{"formula": "NaLiZnO2", "sg": "C2/m", "xc": "r2SCAN", "splitting between the top two valence bands at the VBM [eV]": 0.13, "smallest vertical gap to the next band up among states near the conduction band edge [eV]": 3.26, "smallest energy separation to the next band among states near the valence band maximum [eV]": 0.05, "splitting between the spin-up and spin-down conduction band minima [eV]": 0.00, "absolute VBM offset between spin channels [eV]": 0.00}